DFT results

clean α-Al2O3(0001), surface O atom (bonded to H and 3 Al; donating an H bond to O; 0.1 Å below the adsorbate-free surface's top heavy atom) beside reacted hexafluoroacetylacetone (enol) (split into C5HF6O2 (on Al) and H (on O)), coverage 0.73 per nm² by r2SCAN+rVV10 (remark: other products may be lower) => bond length O-H 0.97 Å, shortest bond length O-Al 1.83 Å, longest bond length O-Al 2.03 Å, hydrogen-bond length from H to its acceptor (donated to O) 2.05 Å
amorphous InGaZnO4 with 6.9 OH per nm², O atom (bonded to H and C; donating an H bond to O) of intact adsorbed hexafluoroacetylacetone (enol), coverage 0.86 per nm² by r2SCAN+rVV10 (remark: one small patch, and a learned potential made the glass; the surface is metastable, as it has a lower form; at best metastable, as a reacted form is lower; a bond of the surface opens) => bond length O-H 0.98 Å, bond length O-C 1.41 Å, hydrogen-bond length from H to its acceptor (donated to O) 1.81 Å, height above the adsorbate-free surface's top heavy atom 1.3 Å
HfO2(-111) (monoclinic, hydroxylated, 2.3 terminal OH nm⁻² + 2.3 bridging OH nm⁻²), surface O atom (bonded to 2 H and Hf; donating an H bond to Cl; 0.2 Å above the adsorbate-free surface's top heavy atom) beside intact adsorbed BCl3, coverage 0.76 per nm² by r2SCAN+rVV10 (remark: a bond of the surface opens) => bond length O-H 0.97 Å, bond length O-Hf 2.27 Å, hydrogen-bond length from H to its acceptor (donated to Cl) 2.59 Å
(101)-oriented α-cristobalite SiO2 with a single-silanol surface concentration of 4.9 × 10¹⁴ cm⁻², O atom (in AlCl3HHfO2; bonded to H and Al; accepting an H bond from O) of the adsorbed product of the step Al-O-H* + HfCl4 → Al-O-HfCl3* + HCl (earlier: AlMe3 monomer binds at O-H and loses Me as CH4, then H2O replaces the grafted group's Me with OH, releasing CH4 (twice)), coverage 0.61 per nm² by r2SCAN+rVV10 (remark: the product may have lower forms) => bond length O-H 0.96 Å, bond length O-Al 1.72 Å, hydrogen-bond length from H to its acceptor (accepted from O) 1.74 Å, height above the adsorbate-free surface's top heavy atom 1.5 Å
H-covered Si(100)-p(2×1) with all dimers doubly occupied (one H per dimer Si), O atom (in C2HF3O2; bonded to H and C) of reacted CF3COOH (inserted into a surface Si-Si bond), coverage 0.85 per nm² by r2SCAN+rVV10 (remark: other products may be lower) => bond length O-H 0.97 Å, bond length O-C 1.41 Å, height above the adsorbate-free surface's top heavy atom 1.7 Å
hydroxylated monoclinic ZrO2(-111), with 4.5 bridging OH per nm², surface O atom (bonded to H and Zr, and to Si of the adsorbate; 0.5 Å above the adsorbate-free surface's top heavy atom) beside reacted SiH2Cl2 (split into SiH2 (on O) and 2 × Cl (on Zr)), coverage 0.75 per nm² by r2SCAN+rVV10 (remark: other products may be lower) => bond length O-H 0.96 Å, bond length O-Zr 2.33 Å, bond length O-Si (to the adsorbate) 1.73 Å